First-principles data

According to DFT-PBE, the (001) surface of ScBN2 [C2/m] (4.9 Å film) has a work function Φ of 4.52 eV.

According to PET-OMat-S+D3(BJ) (machine-learned potential), Mg3ZnSe3Te [P1, triclinic] has a S-wave velocity of the polycrystalline material of 1.979 km/s and a ΘD (elastic) of 221.9 K.